DFT results

Crystal; Case; Theory; Remark; ²H QCC (C_Q) [MHz]; η (EFG)
amorphous In-Ga-O with In:Ga = 1:5; "H atom (neighbours In at 1.78 Å (which has 4 O), In at 1.96 Å (5 O); nearest O at 2.29 and 2.45 Å) at interstitial H (charge -1; as H on metal; nearest metals In at 1.8 Å, In at 2.0 Å, Ga at 2.8 Å, Ga at 2.8 Å and In at 3.2 Å)"; r2SCAN; "such values missed their lab check, which had only other elements; a learned potential made the glass; usually not the lowest form at this charge; includes a lasting rearrangement of the glass"; 0.059; 0.27